Calculated properties

H_i defect in amorphous In-Hf-Zn oxide, cation ratio In:Hf:Zn = 3:1:2, charge -1, hydroxyl O bonded to In at 2.10, 2.36 and 2.43 Å, next O at 1.71 Å from H; r2SCAN meta-GGA (remark: a learned potential made the glass; this method's wavenumbers just missed their lab check); ω(O-H), harmonic stretch 3207 cm⁻¹; oxygen–hydrogen bond length 0.990 angstrom; Q<sub>B</sub>(H) 0.60 e